compound; space group; functional; DD-r²SCANH direct–fundamental gap difference Eg,dir − Eg [eV]
wurtzite-derived Zn2PN3; -; DD-r2SCANH with spin-orbit coupling; 0.79
AgCd2GaS4; No. 121; DD-r2SCANH with spin-orbit coupling; 0.00
Ag2BeSnSe4; No. 82; DD-r2SCANH with spin-orbit coupling; 0.00
Zn3Al2Te6; C2; DD-r2SCANH with spin-orbit coupling; 0.07
ordered Mg0.4Hg0.2Zn0.4Se; No. 119; DD-r2SCANH with spin-orbit coupling; 0.00
Ca4PdO6; No. 167; DD-r2SCANH with spin-orbit coupling; 0.00
ordered InTe0.5S2.5; No. 1; DD-r2SCANH with spin-orbit coupling; 0.19
Zr2MoO4(PO4)2; No. 60; DD-r2SCANH with spin-orbit coupling; 0.00
γ-Sr3WO6; -; DD-r2SCANH with spin-orbit coupling; 0.03
Cu3Ga3Te4Se2; No. 5; DD-r2SCANH with spin-orbit coupling; 0.00
HgNi7C32O32; R3; DD-r2SCANH with spin-orbit coupling; 0.00
Mg2CdSe3; No. 9; DD-r2SCANH with spin-orbit coupling; 0.00